Computed values

r²SCAN run on HfRhSi(010) in #62, 7.8 Å film finished: specific surface energy = 2.60 J/m^2
r2SCAN+D3(BJ)-ATM run on zircon-type ScVO4 in I41/amd, (110) surface, 9.6 Å film (remark: doubtful: it includes the strain energy of another functional's geometry) finished: specific surface energy = 1.01 J/m^2
PBEsol run on IrCo3Ni(11-20) in #160, 7.7 Å film finished: specific surface energy = 2.71 J/m^2
r2SCAN+SOC run on Hf2Ti2BiSb(100) in #107, 7.9 Å film (remark: doubtful: it includes the strain energy of another functional's geometry) finished: specific surface energy = 1.57 J/m^2
PBEsol run on FeRh2Pt in I-4m2, (100) surface, 3.8 Å film finished: specific surface energy = 2.56 J/m^2
HSE06 run on Ba2BiI in R-3m, (11-20) surface, 12.6 Å film (remark: doubtful: it includes the strain energy of another functional's geometry) finished: specific surface energy = 0.47 J/m^2
MACE-MPA-0 (machine-learned potential) run on ordered In0.75Al0.25N(11-20) in #166, 4.8 Å film finished: specific surface energy = 1.53 J/m^2
HSEsol run on FeZn2 in I41/amd, (001) surface, 16.3 Å film (remark: doubtful: it includes the strain energy of another functional's geometry) finished: specific surface energy = 1.87 J/m^2
PBEsol run on PtSnSe in Pca21, (100) surface, 9.4 Å film finished: specific surface energy = 1.02 J/m^2
HSE06 run on Li2CaBr4 in C2/m, (010) surface, 8.5 Å film finished: specific surface energy = 0.24 J/m^2
HSE06 run on CaY4Pt5 in P4/mmm, (101) surface, 10.2 Å film (remark: doubtful: it includes the strain energy of another functional's geometry) finished: specific surface energy = 1.47 J/m^2
PBEsol run on H2InPO5 in P-1, (001) surface, 13.0 Å film finished: specific surface energy = 0.31 J/m^2
LDA+SOC run on UMoC2 in Pnma, (001) surface, 5.5 Å film (remark: doubtful: it includes the strain energy of another functional's geometry) finished: specific surface energy = 3.44 J/m^2
r2SCAN+rVV10 run on NiTi(010) in #62, 8.1 Å film finished: specific surface energy = 2.66 J/m^2
vdW-DF2 run on BaAgF5 in P-1, (100) surface, 8.3 Å film (remark: doubtful: it includes the strain energy of another functional's geometry) finished: specific surface energy = 0.48 J/m^2
PET-OMat-S (machine-learned potential) run on Ru3Pt5 in P4/mmm, (110) surface, 9.6 Å film finished: specific surface energy = 2.31 J/m^2
HSE12s run on Y6RuSb2 in P-62m, (10-10) surface, 14.1 Å film (remark: doubtful: it includes the strain energy of another functional's geometry) finished: specific surface energy = 0.80 J/m^2
r2SCAN+D3(BJ) run on BeZnS2(010) in #26, 6.3 Å film (remark: doubtful: it includes the strain energy of another functional's geometry) finished: specific surface energy = 0.74 J/m^2
LDA run on Mo3Cr(110) in #123, 4.3 Å film (remark: doubtful: it includes the strain energy of another functional's geometry) finished: specific surface energy = 3.05 J/m^2
PET-OMAD-S (machine-learned potential) run on CaGaI3(110) in #12, 12.9 Å film finished: specific surface energy = 0.17 J/m^2
r²SCAN run on ordered In0.8Al0.2P0.6Sb0.4(100) in #119, 6.4 Å film finished: specific surface energy = 0.66 J/m^2
r²SCAN run on ordered Cd0.5Zn0.5Te(110) in #26, 11.5 Å film finished: specific surface energy = 0.25 J/m^2
PBEsol run on LaCuS2 in Pnma, (100) surface, 7.2 Å film finished: specific surface energy = 0.52 J/m^2
r²SCAN run on Ru6Pt in C2/m, (100) surface, 8.8 Å film (remark: doubtful: it includes the strain energy of another functional's geometry) finished: specific surface energy = 2.82 J/m^2
HSE06 run on BaTiO3(001) in #15, 5.9 Å film finished: specific surface energy = 0.54 J/m^2
LDA+U run on CaV3O8(110) in #12, 9.3 Å film (remark: doubtful: it includes the strain energy of another functional's geometry) finished: specific surface energy = 1.25 J/m^2
LDA run on Pb3Sn2SeTe4 in Imm2, (100) surface, 8.9 Å film (remark: doubtful: it includes the strain energy of another functional's geometry) finished: specific surface energy = 0.39 J/m^2
r2SCAN+SOC run on HgTl in Pm-3m, (110) surface, 8.0 Å film finished: specific surface energy = 0.30 J/m^2
BEEF-vdW run on Rh5Cu(110) in #12, 13.6 Å film (remark: doubtful: it includes the strain energy of another functional's geometry) finished: specific surface energy = 2.30 J/m^2
r²SCAN run on RhNi2Al3 in P4/mmm, (110) surface, 12.3 Å film finished: specific surface energy = 1.83 J/m^2
r2SCAN+SOC run on Ag3Sn4(001) in #12, 11.1 Å film (remark: doubtful: it includes the strain energy of another functional's geometry) finished: specific surface energy = 0.59 J/m^2
HSE06 run on Fr3As(0001) in #194, 5.7 Å film (remark: doubtful: it includes the strain energy of another functional's geometry) finished: specific surface energy = 0.13 J/m^2